Simulation summary

* MgAlVO4 (P4122): r²SCAN (remark: the magnetic order is undecided) net moment 0.0 μB per atom
* Sr11YTi8O28 (Cm): r²SCAN+rVV10 net moment 0.0 μB per atom
* Ti4Fe3Hg3 (P4/mmm): r²SCAN density 9.76 g/cm³, energy above competing phases 54 meV/atom, cohesive energy 3.52 eV/atom, states at Fermi level 0.54 per eV per atom
* Li2O(110) surface (P42/mnm): r²SCAN ionization potential 3.3 eV